1. Si DB backed by three Si atoms near the Si(001)/HfO$_2$ interface, 0.6 Å into the Si from interface 1, the upper (001) face of Si against HfO2, total charge 0, reaction: Si-H + H′2 → Si-H′ + HH′: r2SCAN+rVV10 (remark: one path at one site in one model; an end point may not be fully relaxed; the same calculation in HSE06 missed its lab check) energy of the initial state relative to the neutral passivated site alone and H2 in the gas 0.19 eV, energy of the final state relative to the neutral passivated site alone and H2 in the gas 0.30 eV
2. wurtzite aluminum nitride, Zr–Ti complex (ZrAl–TiAl), charge +1, spin 1/2, about Cs symmetry, nucleus: Al with 4 N at 1.87 to 1.90 Å, 3.16 Å from the atom with the most spin, mean of 2 alike: DFT-HSE06 (remark: the isotropic part lacks core polarization) isotropic ²⁷Al hyperfine coupling a 9.66 MHz, axial ²⁷Al hyperfine coupling b (A∥ = a + 2b) 0.87 MHz
3. transfer of one H atom from adsorbed Cp to the Al-terminated Ni$_2$Al$_3$(10$\bar{1}$1) surface to leave adsorbed cyclo[CCHCHCHCH]: rev-vdW-DF2 (remark: a much lower path may exist) C-H distance in the transition state (breaking bond) 1.53 Å, magnitude of the transition state's imaginary frequency (rigid slab) 695 cm-1, net Bader charge on the adsorbate in the transition state -2.40 e, zero-point correction to the forward barrier -0.16 eV
4. hexagonal gallium nitride, Cd–Cd complex (CdGa–CdGa), μ$_{tot}$(q = -1) = 1 μB, μ$_{tot}$(q = -2) = 0 μB: DD-r2SCAN + one-dimensional multiphonon theory with HSE06 coupling (remark: the pair isn't bound at some charges; from an extrapolated curve; other routes probably dominate; such values missed their lab check badly, and real capture can be far faster) direct multiphonon capture cross-section at 300 K (hole capture at charge -2) 1.7e-20 cm²
5. hydroxylated monoclinic HfO2(001), with 7.6 bridging OH per nm², C atom (in C2H5Zn; bonded to 2 H, C and Zn) of the adsorbed product of the step O-H* + ZnEt2 → O-ZnEt* + C2H6, coverage 0.95 per nm²: r2SCAN ΔSCF on r2SCAN+rVV10 geometries (remark: its lab check passed, but had no case like this; the product may have lower forms) core-level C 1s binding energy (from the vacuum level of the adsorbate-free surface, calibrated to one measured line) 288.43 eV
6. α-cristobalite SiO2(101) with 4.9 single silanols per nm², C atom (in CH5InN; bonded to 3 H and In) of the adsorbed product of the step O-InMe2* + NH3 → O-InMe(NH2)* + CH4 (earlier: InMe3 binds at O-H and loses Me as CH4), coverage 0.61 per nm²: PBEsol ΔSCF on r2SCAN+rVV10 geometries (remark: not checked against measurements; the product may have lower forms) core-level C 1s binding-energy shift (relative to C bonded to 3 H and In in gaseous InMe3) 0.72 eV
7. H-covered Si(110) with one adatom bound to each topmost Si, etch step (*Si)(*SiH)2SiBr + H2O(g) → (*Si)(*SiH)SiBr(OH) + *SiH2 (H2O breaking the Si-Si chain bond), 1.25 nm² surface cell: r2SCAN+rVV10 zero-point correction to the activation barrier (from the adsorbed state) -0.13 eV, zero-point correction to the transition-state energy (relative to the separated reactants) -0.09 eV, zero-point correction to the adsorption energy before reaction 0.04 eV, zero-point correction to the reaction energy (from the separated reactants to the product) 0.03 eV
8. the aqueous cleavage of the Si-N bond of Si(NH2)2(OH)-NHSiH3 (a cluster model of silicon nitride) by water, 4 further explicit waters, in pure water, associative path: ωB97M-V/C-PCM//B3LYP-D4 (remark: this method missed its lab check; in ωB97M-V/SMD it lies below a neighboring minimum, so is no barrier from that side) Gibbs energy of the fourth transition state relative to the separated reactants (H transfer, 25 °C) 37.0 kJ/mol